First-principles data

When the (0001) surface plane of Sr₃As₂ (strontium arsenide) (P3̄m1, no. 164) (6.7 Å thick) is calculated with PET-OMat-S (machine-learned potential), the surface energy is 0.3 J/m^2.

We ran r2SCAN on the (101) surface plane of Pt-Pd-Au compound Pt₄PdAu (P4/mmm, no. 123) (10.8 Å thick) and found that its surface energy is 1.7 J/m^2.